PBE predicts that Hg4SbB3O10 (space group Cm, No. 8) has a mean electron effective mass of 1.12 m_e. GLLB-SC gives HfAsI (space group P3m1, No. 156) a mean electron effective mass of 0.49 m_e. PBE predicts that TaNbO5 (space group Pm, No. 6) (+2% (010) biaxial strain, out-of-plane dimension fixed) (remark: doubtful) has a mean electron effective mass of 0.79 m_e. GLLB-SC predicts that zincblende aluminum arsenide (space group F-43m, No. 216) (under biaxial strain of +1.6% in the (110) plane) (remark: doubtful) has a mean electron effective mass of 0.33 m_e. In experiments on unstrained AlAs (F-43m), the electron mass is 0.71 m_e (low temperature). r2SCAN gives Pb3ZrTi2O9 (space group Pm, No. 6) (-1.5% uniaxial deformation along [010], cell otherwise fixed) (remark: doubtful) a mean electron effective mass of 1.17 m_e. PBEsol predicts that magnesium hafnate (space group P4mm, No. 99) has a mean electron effective mass of 0.40 m_e. PBEsol predicts that Sc2HfO5 (space group Cmc21) (-3.6% uniaxial strain along [100]) (remark: doubtful) has a mean electron effective mass of 1.64 m_e. PBEsol gives GaAlN2 (space group Pm, No. 6) (under biaxial strain of +1.2% in the (010) plane) a mean electron effective mass of 0.24 m_e. PBE gives LiAgCl2 (space group Pmn21) a mean electron effective mass of 0.44 m_e. LDA predicts that Cd4HgTe5 (space group Imm2) (+1.5% uniaxial strain along [100]) has a mean electron effective mass of 0.03 m_e. rev-vdW-DF2 predicts that BeGeF4 (space group Pnma, No. 62) has a mean electron effective mass of 1.04 m_e. AM05 gives TiSiO4 (space group Cmmm) a mean electron effective mass of 0.80 m_e.